Calculated properties

formation of V(O)F(OH)₂ and V(O)(OH)₃ from HF and V(O)(OH)₂(OV(O)(OH)₂) in an aqueous medium, 1 molar in pure water, molecules treated as undissociated, explicit solvent omitted by ωB97M-V/SMD//B3LYP-D4 (remark: checked against only a few measurements; the continuum hydrates HF too weakly) => ΔG_rxn at 25 °C -22.8 kJ mol⁻¹, electronic energy change of the reaction -16.4 kJ mol⁻¹
Br/Au(100) with 0.7 Br atoms nm⁻² adsorbed on the originally clean surface, reaction HBr(g) → Br(surface) + 1/2 H2(g), surface unit cell of 1.34 nm² by r²SCAN+rVV10 (remark: this method missed its lab check) => mean reaction energy between zero coverage and this coverage -1.02 eV
β-Si₃N₄, Zr replacing Si by DD-RSH-CAM (remark: less sure for a partly filled d or f shell) => (0/1−) thermodynamic transition level above the valence band edge 5.16 eV, (0/1−) thermodynamic transition level below the conduction band edge 1.73 eV, (1−/2−) thermodynamic transition level above the valence band edge 5.85 eV, (1−/2−) thermodynamic transition level below the conduction band edge 1.03 eV
RuO₄ on free-standing graphene, not dissociated, surface concentration 0.77E14 cm-2 by RPBE-D3//r²SCAN+rVV10 (remark: not checked against measurements) => adsorption energy E_ads (negative = exothermic) -0.49 eV
S at the coherent interface of Ir(111) with Ru(0001), one solute atom per 0.77 nm², matched at 1:1 surface cells, rotated by 0°, Ru strained by 0.5% and 0.5% by DFT (PBEsol) (remark: the same calculation in r2SCAN missed its lab check; an idealized interface, with no sites tried inside the Ru; the conductor would break within itself first) => change in ideal work of separation per segregant atom, Rice-Wang thermodynamic model, segregant on the Ru fracture surface (negative if embrittling) -4.90 eV
LaF₃(0001), ligand transfer F* + In(CH3)3 → CH3* + InF(CH3)2, which hands CH3 to a top La atom (originally bonded to 9 F), surface unit cell of 1.33 nm² by r²SCAN+rVV10 (remark: this method missed its lab check on barriers; no saddle was found) => intrinsic barrier from the adsorbed state 2.73 eV
amorphous SiO2 with 4.1 OH per nm², reaction [C4H9O3P]H* + HfCl4 → [C4H9O3P]HfCl3* + HCl at a full inhibitor layer of butylphosphonic acid (bound by BuPO3H2 + OH* → PC4H10O3* + H2O; 3.4 per nm²), 1.45 nm² cell by r²SCAN+rVV10 (remark: not checked against measurements; a chelated product may be lower; one patch of a glass that a learned potential made; the slab has a lower form) => reaction energy before product desorption, relative to the separated reactants -1.23 eV
OH-terminated amorphous Al₂O₃ (7.2 OH nm⁻²), surface Al atom (bonded to 4 O, and to O of the adsorbate; 1.5 Å below the adsorbate-free surface's top heavy atom) beside reacted HCHO (turned into CH3O2 (with OH from the slab, on Al)), coverage 0.90 × 10¹⁴ cm⁻² by HSE06 ΔSCF on r²SCAN+rVV10 geometries (remark: one small patch, and a learned potential made the glass; the surface is metastable, as it has a lower form; other products may be lower) => Al 2p3/2 CLS relative to the substrate component 0.46 eV
F on Se's site beside a vacancy of Se across the layer in free-standing monolayer 2H-WSe2 by rev-vdW-DF2 (remark: such values missed their lab check) => (1+/0) thermodynamic transition level above the valence band edge 0.57 eV, (1+/0) thermodynamic transition level below the conduction band edge 1.03 eV, ε(+1/0) vs. vacuum -4.75 eV, (0/1−) thermodynamic transition level above the valence band edge 1.37 eV, (0/1−) thermodynamic transition level below the conduction band edge 0.23 eV, ε(0/-1) vs. vacuum -3.95 eV
Sn→Al substitution (Sn in place of Al) at the Σ3 (112)[1-10] symmetric tilt GB in CsCl-structure NiAl, solute swapped for an Al atom 1.3 Å from the plane of the boundary, one per 0.80 nm² of boundary area by r2SCAN meta-GGA (remark: not checked against measurements) => segregation energy relative to a substitutional site in bulk NiAl (negative = favorable segregation) -0.10 eV
cleavage of the Ga–N bond by HBr in water for the GaCl₂(H₂O)-NH₂ cluster model of GaN, with 3 extra waters treated explicitly, 1 mol L⁻¹ preassembled etchant, metal first coordinates the incoming group by LC-ωPBE-D3(BJ)/SMD//B3LYP-D4 (remark: this method missed its lab check; the metal has fewer neighbors than in many solids, so may react far more easily than its film; the metal may hold too few waters; ωB97M-V's barriers on metals are below measured ones) => activation free energy at 25 °C (largest rise from the reactants or any earlier minimum) 55.4 kJ mol⁻¹, base-10 logarithm of the per-bond Eyring rate in s⁻¹ at 25 °C and a pre-associated etchant concentration of 1 mol L⁻¹ 3.1
amorphous GaZnO_x (Ga/Zn = 1/5), O atom (bonded to 1 Ga and 2 Zn at 1.85 to 1.98 Å), quenched, defect-free, sample ID 1 by r²SCAN with semicore states (remark: such values missed their lab check; a learned potential made the glass) => ¹⁷O quadrupolar coupling constant C_Q 4.68 MHz
the gas-phase dissociative ionization e⁻ + SiMeI → SiMe + I⁺ + 2 e⁻ by ωB97M-V//ωB97X-D3(BJ) (remark: not checked against measurements) => thermodynamic threshold (T = 0 K) 13.39 eV
loss of chlorine from SiCl₃N(C(CH₃)(NCH₃))(CH₃)* to form SiCl₂N(C(CH₃)(NCH₃))(CH₃)* and Cl* on the Si-terminated (111) facet of NiSi₂ by harmonic transition-state theory on r²SCAN+rVV10//rev-vdW-DF2 (remark: the same calculation in rev-vdW-DF2 missed its lab check on barriers; the saddle is mainly another motion than the bond's breaking) => log₁₀(k_−1/s⁻¹), reverse step, per site with θ = 1 for each reacting adsorbate, T = 300 °C -1.9, log₁₀ of the surface reaction probability per collision from the gas phase at 300 °C -4.0
an isolated pair of neutral O and Tc atoms, lowest electronic state found, classical scattering by the repulsive part of the potential, by centre-of-mass energy by scalar-relativistic ωB97M-V (remark: not checked against measurements) => transport cross-section σtr at E = 100 eV 2.44 Å², transport cross-section σtr at E = 300 eV 1.55 Å², transport cross-section σtr at E = 1000 eV 0.802 Å², transport cross-section σtr at E = 3000 eV 0.363 Å²
bare a-InGaZnO₄, surface In atom (bonded to 4 O, and to Cl of the adsorbate; 1.1 Å below the adsorbate-free surface's top heavy atom) beside intact adsorbed AlCl3, coverage 0.86 × 10¹⁴ cm⁻² by r²SCAN ΔSCF on r²SCAN+rVV10 geometries (remark: its lab check passed, but had no case like this; one small patch, and a learned potential made the glass; its calibration, in a metal, may not carry over) => In 3d5/2 XPS binding energy referred to the vacuum level of the surface before adsorption and calibrated to a single measured peak 450.53 eV
diamond cubic Si (Fd-3m), N on Si's site next to Zn on Si's site, charge 0, spin 1/2, about Cs symmetry by PBEsol on HSE06 geometries => total spin population on the N atoms 0.01 electrons, total spin population on the Si atoms 0.91 electrons, total spin population on the Zn atoms 0.08 electrons
clean W(110), reaction Hhfac → hfac* + H* (by O-H scission; Hhfac = hexafluoroacetylacetone (enol)), 1.13 nm² surface unit cell by r²SCAN+rVV10 (remark: this method missed its lab check on barriers) => transition-state energy relative to the adsorbed state 0.91 eV, transition-state energy relative to the separated reactants -2.85 eV
gas-phase reaction Al(CH3CH(CH2)CH3)2(CH2CHCH2) → AlH(CH3CH(CH2)CH3)(CH2CHCH2) + CH3C(CH2)CH3 by CCSD(T)//PBE0-D3(BJ) (remark: the same calculation in ωB97M-V missed its lab check) => reaction enthalpy at 298 K 99.1 kJ mol⁻¹
aqueous [VOF5]²⁻, octahedral, singlet by ωB97M-V/SMD//B3LYP-D4 with no outer waters => smallest WBI between V and a bonded F atom 0.32, maximum V–F Wiberg bond index 0.59, WBI(V–O_oxo) 2.00
interstitial Ni atom in amorphous hydrogenated silicon nitride, a-SiN:H, containing 20 at.% H, -1 charge state, Fermi level at the middle of the gap, averaged over supercells using the most stable site in each by HSE06 on r²SCAN geometries (remark: not checked against measurements; the glass is a bond-switching model; the guest binds to a flaw of the glass in some cells) => formation energy with μ_Ni set to the energy of an isolated Ni atom -1.77 eV
perovskite CaTiO3 with 4 La for Ca and 4 Al for Ti in 8 formula units, one quasi-random cell, stress-free, space group P1, pseudocubic axes a ≤ b ≤ c by DFT-LDA (remark: not checked against measurements) => unit-cell edge length a 3.753 Å, unit-cell dimension b 3.771 Å, c-axis lattice constant 3.777 Å, volume per f.u. 53.46 Å3
polar orthorhombic (space group No. 29) HfO₂ co-substituted with Al (6.25% of cation sites) and Ce (3.12% of cation sites) plus compensating O-site vacancies (1.56% of O sites), zero pressure, one Hf₂₉Al₂CeO₆₃ SQS by DFT-LDA (remark: not checked against measurements) => B_VRH 220 GPa, Hill shear modulus, GH 101 GPa
V_O in a-In-Ga-Zn-O (In:Ga:Zn = 2:1:1), N = 171 atoms, sample 2 by DD-PBE0 (remark: a learned potential made the glass; not checked against measurements; corrected for the glass's own relaxation) => macroscopic migration barrier, highest saddle on the easiest long-range path minus deepest-site energy, q = +2 1.07 eV